compound & symmetry & theory & G_VRH [GPa] & E_Hill [GPa] & elastic constant C11 [GPa] & elastic constant C12 [GPa] & elastic constant C13 [GPa] & elastic constant C33 [GPa] \\
\hline
HfMoN2 & P-6 & PET-OMat-S (machine-learned potential) & 134.3 & 346.4 & 430.4 & 221.5 & 154.7 & 543.3 \\